With DD-RSH-CAM, we obtain for an Er atom occupying an Y lattice site in YAl3N4 (Cm, monoclinic) (ordered alloy) a distance from the Er atom to its nearest neighbour, N (charge +1) of 2.13 Å, a displacement of the Er atom from the lattice site (charge +1) of 0.10 Å, a distance from the Er atom to its nearest neighbour, N (charge 0) of 2.12 Å and a displacement of the Er atom from the lattice site (charge 0) of 0.00 Å.